Formula & Symmetry & System & Method & Remark & Result \\
\hline
ordered ZrSb$_{0.25}$As$_{0.25}$P$_{0.5}$(0001) surface & P$\bar{6}$m2 & top layer half a layer of Sb, then Zr & r²SCAN & - & outer atoms move out from slab middle (Sb) 0.05 Å \\
HfSiO$_4$ (hafnium silicate) & - & interstitial Al diffusion, zircon-type, q = +3 & r²SCAN & this method missed its lab check & migration barrier (along [0 0 1]) 0.55 eV \\
rock salt lanthanum monoselenide(111) surface & - & top layer half a layer of Se, then La & r2SCAN+rVV10 & - & outer atoms move out from slab middle (Se) -0.12 Å \\
Zn$_2$HgTe$_3$ & Cc & Te$_\text{i}$ & r2SCAN+rVV10 with HSE06 band edges & - & emission width at 300 K (electron capture at charge +1) 0.27 eV \\
ordered Mg$_{0.5}$Cd$_{0.5}$Te$_{0.25}$Se$_{0.75}$ & C2 & V$_\text{Mg}$ & r2SCAN+rVV10 with HSE06 band edges & further charges may be stable & transition level above valence band (-1/-2) 1.44 eV; transition level below conduction band (-1/-2) 0.95 eV \\
bixbyite In2O3 & Ia-3 & Zr on In's site next to a vacancy of O & HSE & - & net spin moment (charge +3) 0 μB; net spin moment (charge +2) 1 μB; net spin moment (charge +1) 0 μB \\
V$_3$Te$_4$ & C2/m & dilute solid solution of iron & r²SCAN & it replaces V; with a chemical potential of -0.92 eV for the replaced atom & heat of solution from its element 0.43 eV \\
PtBa$_2$Si & R3m & - & r2SCAN+rVV10 & - & calculated band gap with spin-orbit coupling 0.00 eV \\
Rh$_2$MnSc(100) surface & P4/mmm & top layer ScRh, then MnRh and, on the other side, top layer MnRh, then ScRh & r²SCAN & - & mean surface energy 1.97 J/m²; mean tensile surface stress averaged over directions 1.5 N/m \\
VPS$_4$ & C2/m & - & r2SCAN+rVV10 & - & calculated layer band gap 0.35 eV; calculated layer least direct gap 0.37 eV \\
Ca2MnPt3Ge4 & P-4m2 & (100) surface, ending in CaMnPtGe2 over CaPt2Ge2 & r²SCAN & - & work function 3.99 eV \\
Cd$_2$GeBr$_6$ & P$\bar{3}$1m & - & r2SCAN+rVV10 & - & layer thickness between outermost nuclei 3.17 Å; layer strain when freed 0.0 %; layer spacing in the crystal 6.30 Å; shortest contact between layers 3.86 Å \\